Calculated properties

At the DFT-LDA level, BaMgIn$_2$Ga$_2$ [No. 164] (remark: doubtful: it includes the strain energy of another functional's geometry) shows an E$_{mix}$ (ref. BaMgGa$_4$ and BaMgIn$_4$, both P6/mmm) of 23.17 meV atom⁻¹.